First-principles data

We ran r2SCAN+rVV10 on the band of the Si-O stretch of OH bonded to Hf and Si (mixed with the torsion of OH bonded to Si; 2 modes per cell) at the reacting site before the step Hf-O-H* + GaMe3 → Hf-O-GaMe2* + CH4 (earlier: HfCl4 binds at O-H and loses Cl as HCl, then H2O replaces the grafted group's Cl with OH, releasing HCl (three times)) on α-cristobalite SiO2(101) with 4.9 single silanols per nm² (1.6 nm² cell) (remark: such values missed their lab check in r2SCAN+rVV10) and found that its harmonic wavenumber (intensity-weighted mean) is 843 cm-1 and its harmonic wavenumber with D in place of H is 731 cm-1.

We ran PBEsol at r2SCAN's lattice on a defect pair of a substitutional tin impurity at the indium site and a substitutional nitrogen impurity at the oxygen site in c-In2O3 (charge 0, C1 symmetry, local vibrational mode: the only one) (remark: its lab check passed, but had no case like this) and found that its harmonic wavenumber is 686 cm-1.

We ran rev-vdW-DF2 on the band of the skeletal bend at C bonded to three C and Ru (the higher in wavenumber of 2 such; 2 modes per cell) at the reacting site after the step Si-H* + Ru(EtCp)(dmpd) → Si-Ru(EtCp)* + Hdmpd (dmpd = 2,4-dimethylpentadienyl) on H-saturated Si(100)-2×1 (two H per dimer, one on each Si) (cell covering 1.2 square nanometres) (remark: the product may have lower forms) and found that its harmonic wavenumber (intensity-weighted mean) is 604 cm-1.

We ran DFT (PBEsol) on the band of the antisymmetric deformation of CH3 bonded to Si (mixed with the umbrella of CH3 bonded to N; 6 modes per cell) at the reacting site after the step SiMe3(NMe2) → SiMe3* + NMe2* on bare β-Ga2O3(010) (1.4 nm² cell) (remark: such values missed their lab check in r2SCAN+rVV10; the product may have lower forms) and found that its harmonic wavenumber (intensity-weighted mean) is 1386 cm-1.

When a defect pair of a substitutional silicon impurity at the lanthanum site and a substitutional hafnium impurity at the lanthanum site in hexagonal La2O3 (P-3m1) (charge +2, at a 4-fold site of O, C1 but nearly Cs symmetry, local vibrational mode: the 2nd highest of 4 found about its light atoms) is calculated with PBEsol at r2SCAN's lattice (remark: its lab check passed, but had no case like this), the harmonic wavenumber is 809 cm-1.

When the band of the antisymmetric Si-N stretch of NH bonded to two Si (one mode per cell) at the reacting site after the step Mo(CO)6 → Mo(CO)5* + CO on β-Si3N4(0001) with 6.0 NH2 and 6.0 NH per nm² (1.5 nm² cell) is calculated with r2SCAN+rVV10 (remark: such values missed their lab check in r2SCAN+rVV10; the product may have lower forms; less sure, as it couples to atoms that were held), the harmonic wavenumber is 932 cm-1.

When a gain peak (mostly the C-H stretch of CH3 bonded to C; the higher in wavenumber of 2 such) in the infrared difference spectrum (after less before, reacting groups only, field normal to the surface, 20 cm-1 line width) of the step SiH3(NiPr2) → SiH3* + NiPr2* on bare Mo(110) surface (cell covering 1.1 square nanometres) is calculated with r2SCAN+rVV10 (remark: such values missed their lab check in r2SCAN+rVV10; the product may have lower forms), the harmonic wavenumber is 3059 cm-1.

When the band of the rock of CH3 bonded to Al (the lower in wavenumber of 2 such; one mode per cell) at the reacting site after the step AlMe2* → AlMe* + Me* (earlier: AlMe3 monomer dissociates at its bond to Me) on bare surface of amorphous InGaZnO4 (cell covering 1.2 square nanometres) is calculated with r2SCAN+rVV10 (remark: such values missed their lab check in r2SCAN+rVV10; one small patch, and a learned potential made the glass; the product may have lower forms), the harmonic wavenumber is 655 cm-1.